Calculated properties

* Ti3Sb on Ge(110): r2SCAN with HSE06 band edges (remark: this method failed its lab check) Ec − EF at the interface 0.58 eV, EF − Ev at the interface 0.07 eV
* Rh on ZnO(000-1): r2SCAN with HSE06 band edges (remark: this method failed its lab check) Ec − EF at the interface 0.23 eV, EF − Ev at the interface 2.27 eV
* Pd2B/InGaAs2(001): r2SCAN with HSE06 band edges (remark: this method failed its lab check) Ec − EF at the interface 0.06 eV, EF − Ev at the interface 0.46 eV
* YPt2/3C-SiC(110): r2SCAN with HSE06 band edges (remark: this method failed its lab check) Ec − EF at the interface 0.78 eV, EF − Ev at the interface 1.44 eV
* Sb2Te(0001) contact to ferroelectric orthorhombic HfO2(100): r2SCAN+rVV10 with HSE06 band edges (remark: this method failed a lab check: a barrier's change between two metals on one substrate) Ec − EF at the interface 1.93 eV, EF − Ev at the interface 4.11 eV
* Ba3SnO(110) contact to ZnSnF6(01-12): r2SCAN+rVV10 with HSE06 band edges (remark: this method failed a lab check: a barrier's change between two metals on one substrate) Ec − EF at the interface 0.09 eV, EF − Ev at the interface 6.24 eV
* YC2/AlN(0001): r2SCAN with HSE06 band edges (remark: this method failed its lab check) Ec − EF at the interface 1.79 eV, EF − Ev at the interface 3.81 eV
* Cd on ZnO(000-1): r2SCAN with HSE06 band edges (remark: this method failed its lab check) Ec − EF at the interface 0.82 eV, EF − Ev at the interface 1.68 eV
* Co on ZnSe(110): r2SCAN with HSE06 band edges (remark: this method failed a lab check: a barrier's change between two contacts on one III–V crystal; this method failed a lab check: a barrier's change between two nitrides or other such compounds on Si or Ge) Ec − EF at the interface 0.84 eV, EF − Ev at the interface 1.45 eV [experiment: Co on ZnSe: Schottky barrier for electrons 1.72 eV]
* Ta3B4 on Si(110): r2SCAN with HSE06 band edges (remark: this method failed its lab check) Ec − EF at the interface 0.50 eV, EF − Ev at the interface 0.62 eV
* LaZn5/GaN(0001): r2SCAN with HSE06 band edges (remark: this method failed its lab check) Ec − EF at the interface 0.80 eV, EF − Ev at the interface 2.35 eV
* ScCu/SiGe(001): r2SCAN with HSE06 band edges (remark: this method failed its lab check) Ec − EF at the interface 0.25 eV, EF − Ev at the interface 0.78 eV